{"compound": "3C-SiC", "space_group": "F-43m", "system": "Sr_C defect, charge state +4", "method": "r²SCAN + T-matrix", "remark": "not checked against measurements; the defect's scattering is probably a little low; a charged defect's resonance can depend on the cell's size; rough, as an atom is too loosely held to be harmonic", "lowest resonant phonon-scattering frequency (sharp or broad, from the scattering phase shifts) [THz]": 1.4}